Calculated properties

Formula & Case & Theory & Remark & Thermodynamically stable charge state over the entire 4H-SiC band gap [e] \\
\hline
ordinary carbon-carbon bond near the boundary between SiO₂ and the polar faces of the 4H polytype of SiC (model 4) & 1.1 Å inside 4H-SiC from interface 1, SiO₂/4H-SiC on the (0001) Si face & HISS & one site in one model; shallow levels aren't counted & 0.00 \\